First-principles data

Sn₂Hf₂TeS₃Se₄, free-standing 2D crystal by PBE -> energy of mixing from HfSnS2Se2 and HfSnTe2Se2 as such sheets -3.888 meV/atom
GaPb3 (P63/mmc), neutral Ga vacancy, 24-atom cell, Ga-rich by LAK (remark: doubtful: it includes the strain energy of another functional's geometry) -> formation energy -0.44 eV
NiCoGeSi (Pmm2), (110) facet, 6.7 Å slab by LDA -> calculated band gap 0.00 eV
BaTeS₂ (P4̄2₁m), (100) facet, 14.4 Å slab by PBEsol -> electron affinity 4.12 eV
ZrHf₅N₆ (P31m) by r2SCAN -> density of states within about 0.4 eV of the Fermi level 0.235 states/eV per atom
ilmenite-type KSbO₃, (101̄1) facet, 18.2 Å slab by PBE0 -> calculated band gap 5.04 eV
wurtzite BP, (101̄0) facet, 13.8 Å slab by rSCAN -> electron affinity 4.51 eV
B1 PbS, (001) facet, 15.0 Å slab by LDA -> ionization energy 4.69 eV; vs experiment: PbS (Fm-3m): ionisation energy 5 eV (photoemission threshold)
ordered In₀.₅Al₀.₅N (P3m1), (112̄0) facet, 10.0 Å slab by PBEsol (remark: doubtful: it includes the strain energy of another functional's geometry) -> surface energy 1.45 J/m²
Ta₂LiNaO₆ (R3), Na_Li⁰ defect, calculated in a cell of 40 atoms by HSE06@PBE -> calculated gap between filled and empty levels 5.063 eV
NaZn2Ga2 (I4/mmm), (100) surface, 7.9 Å film by LDA -> mean distance to the nearest neighbour 2.584 Å, distance between the film's outermost nuclei 6.183 Å, shortest distance between two atoms 2.422 Å
Li₃Au (Fm3̄m), Pt_Au defect, 1 out of 8 by WC -> density of states within about 0.4 eV of the Fermi level 0.318 states/eV per atom
dhcp La, (0001) facet, 9.1 Å slab by WC (remark: doubtful: it includes the strain energy of another functional's geometry) -> surface energy 0.81 J/m²
Ge₅C (I4̄m2), Hᵢ⁰ defect, calculated in a cell of 30 atoms by PBEsol -> density of states within about 0.4 eV of the Fermi level 0.176 states/eV per atom
Al₆GaInAs₈ (P1) by HSE06 -> calculated band gap 2.06 eV
In3AlGaAs5 (Cm), (010) surface, 6.3 Å film by PBE -> ionization energy 5.00 eV